Task: estimate the B1WC result for Ba2RuInO6 (Fm-3m) (remark: not the ground state).
Answer: calculated largest spacing between adjacent energy levels near the Fermi level 2.038 eV, calculated energy gap between occupied and unoccupied states 2.038 eV and largest atomic spin magnetic moment 2.027 Bohr magnetons